Within GGA-PBEsol, NbVO4 (space group P21) (+1% uniaxial strain along [100]) is found to have a density of states within about 0.4 eV of the Fermi energy of 0.441 states/eV per atom, a spin polarization P close to the Fermi level of 71.69 %, a largest atomic spin magnetic moment of 1.623 μ_B, a strain energy of 0.508 meV/atom and a uniaxial stress (+ tensile, − compressive) of 1.764 GPa. Within PBE+D4, infinite-layer CuCaO2 is found to have a density of states within about 0.4 eV of the Fermi energy of 0.186 states/eV per atom. Within GGA-PBEsol, Mn5Si3-type pentatantalum trisilicide (+2% biaxial strain in the (0001) plane) is found to have a density of states within about 0.4 eV of the Fermi energy of 0.668 states/eV per atom. NbTaTiC3 (space group P-3m1) (P-3m1 order with 0% unlike pairs) was studied in GGA-PBE, where its density of states within about 0.4 eV of the Fermi energy equals 0.315 states/eV per atom and its relative energy vs. the P-3m1 ordering with 33% heteroatomic pairs equals 9.721 meV/atom. Within PBE+D3(BJ), WTaSe4 (space group C2/m) (+1% uniaxial strain along [001]) (remark: doubtful) is found to have a density of states within about 0.4 eV of the Fermi energy of 0.455 states/eV per atom. TaW3S8 (space group Cm) (-2% biaxial strain in the (100) plane) was studied in GGA-PBE (remark: doubtful), where its density of states within about 0.4 eV of the Fermi energy equals 0.241 states/eV per atom. Re4S5SeTe2 (space group P3m1) (at 2 GPa) was studied in PBE+D3(BJ), where its density of states within about 0.4 eV of the Fermi energy equals 0.670 states/eV per atom. Li2CSe3 (space group P63/mcm) was studied in GGA-PBE, where its density of states within about 0.4 eV of the Fermi energy equals 0.178 states/eV per atom. Pt2NbSi3 (space group Pmc21) was studied in r²SCAN, where its density of states within about 0.4 eV of the Fermi energy equals 0.280 states/eV per atom. Ga2Ni9Nb (space group P4/mmm) (-1% biaxial strain in the (001) plane) was studied in GGA-PBEsol (remark: doubtful: the average over energy may be far from the value at the Fermi level itself, and can even change the other way), where its density of states within about 0.4 eV of the Fermi energy equals 0.532 states/eV per atom. Within GGA-PBE, TaMoSe4 (space group P-3m1) (+1.5% biaxial strain in the (0001) plane) (remark: doubtful) is found to have a density of states within about 0.4 eV of the Fermi energy of 0.349 states/eV per atom. CrTiC2 (space group P4/mmm) was studied in GGA-PBE, where its density of states within about 0.4 eV of the Fermi energy equals 0.631 states/eV per atom, its spin polarization P close to the Fermi level equals 44.53 % and its largest atomic spin magnetic moment equals 1.364 μ_B. Within GGA-PBE, Hf3NbO8 (space group Pm-3m) (at 4.5 GPa) (remark: doubtful: the average over energy may be far from the value at the Fermi level itself, and can even change the other way) is found to have a density of states within about 0.4 eV of the Fermi energy of 0.326 states/eV per atom. Nb5P6 (space group P63/mcm) (-1.5% biaxial strain in the (0001) plane) was studied in GGA-PBEsol, where its density of states within about 0.4 eV of the Fermi energy equals 0.456 states/eV per atom, its strain energy equals 5.660 meV/atom and its direction-averaged in-plane stress σip (positive for tension) equals -3.573 GPa. cementite (iron carbide) (space group Pnma) (+1% uniaxial strain along [001]) was studied in GGA-PBE, where its density of states within about 0.4 eV of the Fermi energy equals 0.859 states/eV per atom, its spin polarization P close to the Fermi level equals -20.74 %, its largest atomic spin magnetic moment equals 2.001 μ_B, its strain energy equals 0.532 meV/atom and its uniaxial stress (+ tensile, − compressive) equals 2.070 GPa. VTa3O8 (space group Cmmm) was studied in GGA-PBE, where its density of states within about 0.4 eV of the Fermi energy equals 0.388 states/eV per atom, its spin polarization P close to the Fermi level equals 24.79 % and its largest atomic spin magnetic moment equals 2.232 μ_B. Co9WTaTi (space group P3m1) was studied in DFT-LDA, where its density of states within about 0.4 eV of the Fermi energy equals 1.104 states/eV per atom. Within GGA-PBEsol, Ni9Fe2Mn (space group P4/mmm) (+1% biaxial strain in the (001) plane, other dimensions held) is found to have a density of states within about 0.4 eV of the Fermi energy of 0.855 states/eV per atom, a spin polarization P close to the Fermi level of -36.02 %, a largest atomic spin magnetic moment of 3.259 μ_B, a strain energy of 3.080 meV/atom and a direction-averaged in-plane stress σip (positive for tension) of 4.487 GPa. Within GGA-PBEsol, Nb2Zr3HfN6 (space group P3m1) (+0.5% biaxial strain in the (0001) plane) is found to have a density of states within about 0.4 eV of the Fermi energy of 0.374 states/eV per atom and a direction-averaged in-plane stress σip (positive for tension) of 2.330 GPa. Within WC, VNbTiN3 (space group P-6m2) (P-6m2 order with 0% unlike pairs) is found to have a density of states within about 0.4 eV of the Fermi energy of 0.451 states/eV per atom. Zn17Lu2 (space group R-3m) was studied in WC, where its density of states within about 0.4 eV of the Fermi energy equals 0.245 states/eV per atom. Within r²SCAN, TiW3S6Se2 (space group P3m1) is found to have a density of states within about 0.4 eV of the Fermi energy of 0.156 states/eV per atom. VMo3S7Se (space group Cm) was studied in GFN1-xTB (tight binding), where its density of states within about 0.4 eV of the Fermi energy equals 0.409 states/eV per atom. Pb3Sn3C4Ge2 (space group P3m1) was studied in DFT-LDA (remark: doubtful: the average over energy may be far from the value at the Fermi level itself, and can even change the other way), where its density of states within about 0.4 eV of the Fermi energy equals 0.221 states/eV per atom.